First-principles data

With vdW-DF-cx, we obtain for a (100) slab of tetragonal intermetallic CaScPt2Al (space group I-4m2, #119) (d_slab = 12.5 Å) (remark: doubtful: it includes the strain energy of another functional's geometry) a surface energy of 1.34 J/m2.

Calculations on a neutral vacancy on the Sb sublattice (VSb) (site 2 of 3) in rhombohedral Ga6AsSb5 (space group R3, #146) (simulation box of 24 atoms) with r2SCAN meta-GGA yield a mean outward shift of the defect site's first shell of neighbours of -0.802 Å and a largest shift of a host atom of 2.791 Å.

Calculations on a (110) film of RuCo2Al (about 8 Å thick, with Ga for the outermost Al) with HSEsol yield a net magnetic moment of 1.32 μB/atom.

Calculations on tetragonal intermetallic PdAu4Ag3 (space group I4/mmm, #139) with BEEF-vdW yield a density of states within about 0.2 eV of the Fermi level of 0.309 states/eV per atom.